Task: estimate the r2SCAN+rVV10 result for monoclinic HfO2 (P21/c) alloyed with Si at 6.25% of the metal sites (clamped to the polar phase's (111) plane at 0% biaxial strain, in its own lowest orientation, one quasi-random Hf30Si2O64 cell) (remark: the monoclinic phase is strongly distorted).
Answer: effective coordination number of Si 4.8, mean bond length of Si 1.746 Å, effective coordination number of Hf 6.1, mean bond length of Hf 2.108 Å, effective coordination number of O 2.9 and mean bond length of O 2.068 Å

Task: estimate the r2SCAN+rVV10 result for m-ZrO2 (P21/c) with Si on 6.25% of cation sites, arranged so the dopants fill neighbouring cation planes in turn, the planes normal to the polar phase's b axis (stress-free, Zr30Si2O64 cell) (remark: the monoclinic phase is strongly distorted).
Answer: effective coordination number of Si 4.9, mean bond length of Si 1.769 Å, effective coordination number of Zr 6.4, mean bond length of Zr 2.128 Å, effective coordination number of O 3.1 and mean bond length of O 2.083 Å